Simulation summary

optB88-vdW on rev-vdW-DF2 geometries run on clean Ag(111) single-crystal surface, ordered monolayer of the phosphonic acid C10H6F17O3P (R-PO(OH)2 → RPO3* + H2, R = 1H,1H,2H,2H-perfluorodecyl), 3.47 molecules/nm², 1 per cell (remark: not checked against measurements; noisy by about 0.05 eV) finished: work function of the uncoated surface = 4.77 eV
r2SCAN+rVV10 on rev-vdW-DF2 geometries run on clean Al(111) single-crystal surface, ordered monolayer of the phosphonic acid C6H6F9O3P (R-PO(OH)2 → RPO3H* + ½ H2, R = 1H,1H,2H,2H-perfluorohexyl), 2.9 molecules/nm², 1 per cell (remark: not checked against measurements) finished: work function of the uncoated surface = 4.14 eV
r2SCAN+rVV10 on rev-vdW-DF2 geometries run on clean Ir(111) single-crystal surface, ordered monolayer of the sulfonic acid C12H26O3S (R-SO3H → RSO3* + ½ H2, R = dodecyl), 4.49 molecules/nm², 2 per cell (remark: not checked against measurements) finished: work function of the uncoated surface = 5.64 eV
optB88-vdW on rev-vdW-DF2 geometries run on bare θ-TaN(0001), ending in Ta, ordered monolayer of the phosphonic acid C12H27O3P (R-PO(OH)2 → RPO3H* + ½ H2, R = dodecyl), 3.36 molecules per nm², 1 per cell (remark: not checked against measurements; noisy by about 0.05 eV) finished: work function of the uncoated surface = 5.26 eV
r2SCAN+rVV10 on rev-vdW-DF2 geometries run on clean Mo(110) single-crystal surface, ordered monolayer of the carboxylic acid C8H8O2 (R-COOH → RCOO* + ½ H2, R = benzyl), 4.09 molecules/nm², 2 per cell (remark: not checked against measurements) finished: work function of the uncoated surface = 4.77 eV
r2SCAN+rVV10 on rev-vdW-DF2 geometries run on clean Nb(110) single-crystal surface, ordered monolayer of the carboxylic acid C7H6O2 (R-COOH → RCOO* + ½ H2, R = phenyl), 4.34 molecules/nm², 2 per cell (remark: not checked against measurements) finished: work function of the uncoated surface = 4.67 eV
optB88-vdW on rev-vdW-DF2 geometries run on clean Rh(111) single-crystal surface, ordered monolayer of the phosphonic acid C4H11O3P (R-PO(OH)2 → RPO3* + H2, R = butyl), 3.22 molecules/nm², 1 per cell (remark: not checked against measurements; noisy by about 0.05 eV) finished: work function of the uncoated surface = 5.46 eV
BEEF-vdW on rev-vdW-DF2 geometries run on bare β-Mo2N(001), ordered monolayer of the carboxylic acid C5H10O2 (R-COOH → RCOO* + ½ H2, R = butyl), 5.54 molecules per nm², 1 per cell (remark: not checked against measurements; r2SCAN+rVV10's magnetism here may be an artefact) finished: work function of the uncoated surface = 4.06 eV
optB88-vdW on rev-vdW-DF2 geometries run on clean W(110) single-crystal surface, ordered monolayer of the phosphonic acid C7H9O3P (R-PO(OH)2 → RPO3H* + ½ H2, R = benzyl), 3.54 molecules/nm², 1 per cell (remark: not checked against measurements; noisy by about 0.05 eV) finished: work function of the uncoated surface = 5.06 eV
optB88-vdW on rev-vdW-DF2 geometries run on clean Cu(110) single-crystal surface, ordered monolayer of the carboxylic acid C7H6O2 (R-COOH → RCOO* + ½ H2, R = phenyl), 4.46 molecules/nm², 2 per cell (remark: not checked against measurements; noisy by about 0.05 eV) finished: work function of the uncoated surface = 4.76 eV
optB88-vdW on rev-vdW-DF2 geometries run on uncoated TiC(100) substrate, ordered monolayer of the phosphonic acid C4H11O3P (R-PO(OH)2 → RPO3H* + ½ H2, R = butyl), 3.06 molecules/nm², 2 per cell (remark: not checked against measurements; noisy by about 0.05 eV) finished: work function of the uncoated surface = 4.70 eV
optB88-vdW on rev-vdW-DF2 geometries run on clean Ti(0001) single-crystal surface, ordered monolayer of the carboxylic acid C13H26O2 (R-COOH → RCOO* + ½ H2, R = dodecyl), 4.49 molecules/nm², 1 per cell (remark: not checked against measurements; r2SCAN+rVV10's magnetism here may be an artefact; noisy by about 0.05 eV) finished: work function of the uncoated surface = 4.58 eV